Simulation summary

formula	symmetry	case	theory	remark	result
PdTiZr	I4mm, tetragonal	(100)-oriented surface, slab thickness = 7.9 Å	optPBE-vdW	doubtful: it includes the strain energy of another functional's geometry	surface energy per unit area 2.0 J m-2
W3Mo2	R-3m	(0001) surface, 4.5 Å film	MS-PBEl	-	work function 3.9 eV
AlNi<sub>5</sub>Pt<sub>6</sub>	C2/m, monoclinic	-	PBEsol+DMFT	-	largest long-lived d-shell local moment in the paramagnetic state 0.413 μ_B; instantaneous d-shell moment (maximum over sites) 1.068 μ_B
Nb<sub>2</sub>GaC (niobium gallium carbide)	R-3m, rhombohedral	-	mBEEF	doubtful: it includes the strain energy of another functional's geometry	ΔH<sub>f</sub> -0.5 eV per atom
CoGa<sub>2</sub>	Cmcm, orthorhombic	-	GGA-PBEsol	-	Θ<sub>D</sub> (elastic) 399.4 K
Zr2SSe3	Pmn21	-	r²SCAN+D3(BJ)	-	ΔH<sub>f</sub> -1.6 eV per atom
CsHgLiSe<sub>2</sub>	I-4m2, tetragonal	-	GGA-PBEsol	-	elastic tensor component C<sub>33</sub> 35.15 GPa; elastic tensor component C<sub>44</sub> 13.29 GPa; Hill-averaged Poisson ratio 0.254; longitudinal sound velocity v<sub>l</sub> (polycrystalline) 2.720 km/s; shear sound speed (polycrystalline) 1.562 km/s; Θ<sub>D</sub> (elastic) 171.0 K
RuW<sub>8</sub>	I4/mmm, tetragonal	(110)-oriented surface, slab thickness = 13.3 Å	HSE	-	calculated E<sub>g</sub> 0.0 eV
Ca2NI	P63/mmc	neutral N vacancy, 32-atom cell	DSH	doubtful: the run may have ended in a false, metastable or unconverged electronic or spin state	calculated widest band gap in the vicinity of the Fermi level 2.003 eV; calculated highest occupied to lowest unoccupied eigenvalue gap 0.000 eV; cell spin magnetic moment 0.500 μ_B; max. atomic spin moment m<sub>s</sub> 0.020 μ_B
SrZnBiSb	I4/mmm	(100) surface, 4.5 Å film	HISS+SOC	-	calculated E<sub>g</sub> 0.7 eV
LaSiZn	I-4m2, tetragonal	neutral vacant La site (VLa) (next to 8 Si and 4 Zn), 30-atom host supercell	r²SCAN+SOC	-	DOS near E<sub>F</sub> (about ±0.4 eV) 0.496 states/eV per atom
Ga<sub>2</sub>InP<sub>2</sub>Sb	Cm, monoclinic	(010)-oriented surface, slab thickness = 4.1 Å	vdW-DF	-	E<sub>vac</sub> − E<sub>VBM</sub> 5.2 eV
Al<sub>2</sub>Co<sub>3</sub>Mo<sub>3</sub>	R32, rhombohedral	(10-10)-oriented surface, slab thickness = 4.0 Å	r²SCAN	-	DOS near E<sub>F</sub> (about ±0.2 eV) 1.096 states/eV per atom
AgGaLa<sub>4</sub>	P4/mcc, tetragonal	Hf-on-La substitution (HfLa), 1 of 16 replaced	HSE	-	ΔE<sub>sub</sub> 0.9 eV
Co<sub>2</sub>RhSc<sub>4</sub>Zn	R-3m, rhombohedral	Pt-on-Rh substitution (PtRh), 1 of 4 replaced	GGA-PBEsol	-	DOS near E<sub>F</sub> (about ±0.4 eV) 0.587 states/eV per atom; spin polarization near E<sub>F</sub> 1.70 %; cell spin magnetic moment 0.831 μ_B; max. atomic spin moment m<sub>s</sub> 0.192 μ_B
BaLaAs	Fmmm	-	WC	-	cell volume per atom 32 Å^3/atom
1T-silicon ditelluride	-	Sb-on-Te substitution (SbTe), 1 of 36 replaced	rVV10	doubtful	DOS near E<sub>F</sub> (about ±0.4 eV) 0.517 states/eV per atom
NbTi<sub>8</sub>	I4/mmm, tetragonal	(001)-oriented surface, slab thickness = 4.0 Å	r²SCAN	-	surface energy per unit area 1.6 J m-2
AgInSTe	Cc, monoclinic	-	HSE	-	calculated E<sub>g</sub> 1.2 eV
Hf3Ti3AlIn	Pmm2	-	MS-PBEl	-	DOS near E<sub>F</sub> (about ±0.4 eV) 0.956 states/eV per atom
Cd<sub>2</sub>S<sub>3</sub>Se<sub>2</sub>Zn<sub>3</sub>	Imm2, orthorhombic	(100)-oriented surface, slab thickness = 4.0 Å	HSEsol+SOC	-	calculated E<sub>g</sub> 3.2 eV
Ba<sub>2</sub>MgSr	P4mm, tetragonal	-	HSE	-	calculated E<sub>g</sub> 0.0 eV
AuCu2Zn	-	(110) film, about 9 Å thick ({101} on the underlying tetragonal axes), with Cd for the outermost Au	HSEsol	-	calculated E<sub>g</sub> 0.0 eV
HfFePdAl	I-4m2	neutral Pd-on-Hf antisite, 32-atom cell, from the pure elements	GGA-PBEsol	-	ΔE<sub>f</sub> 1.0 eV
BeHg<sub>3</sub>S<sub>4</sub>	I-42m, tetragonal	(100)-oriented surface, slab thickness = 8.4 Å	HSE	-	calculated E<sub>g</sub> 1.8 eV
RuCo2Ni	P-6m2	(11-20) surface, 6.4 Å film	HSE	-	calculated E<sub>g</sub> 0.0 eV
Lu<sub>2</sub>O<sub>5</sub>Zr	Cmcm, orthorhombic	(010)-oriented surface, slab thickness = 10.9 Å	rev-vdW-DF2	doubtful: it includes the strain energy of another functional's geometry	surface energy per unit area 1.3 J m-2
pilsenite (Bi<sub>4</sub>Te<sub>3</sub>)	R-3m, rhombohedral	Mg-on-Bi substitution (MgBi) (3-fold site), 1 of 16 replaced	DFT-LDA	doubtful: it includes the strain energy of another functional's geometry	ΔE<sub>sub</sub> 0.2 eV
CaMg6ZnO8	P4/mmm	neutral Mg vacancy (site 3 of 3), 32-atom cell	HLE17	-	max. atomic spin moment m<sub>s</sub> 0.266 μ_B
VMo2CrO6	R3	neutral V vacancy, 40-atom cell	GGA-PBEsol	doubtful: the cell, or its vacuum, may be too small for this result	cell spin magnetic moment 3.001 μ_B; max. atomic spin moment m<sub>s</sub> 1.996 μ_B
NpIr2Si2	P4/nmm	Zn substituting for Si (5-fold site), 25% Zn	PBEsol+SOC	not the ground state	DOS near E<sub>F</sub> (about ±0.4 eV) 1.391 states/eV per atom; cell spin magnetic moment 6.056 μ_B; max. atomic spin moment m<sub>s</sub> 3.121 μ_B; maximum absolute m<sub>orb</sub> over all atomic sites 3.495 μ_B
Co2B2O5	P-1	-	HSE12	-	calculated widest band gap in the vicinity of the Fermi level 5.570 eV; calculated highest occupied to lowest unoccupied eigenvalue gap 5.570 eV; max. atomic spin moment m<sub>s</sub> 2.726 μ_B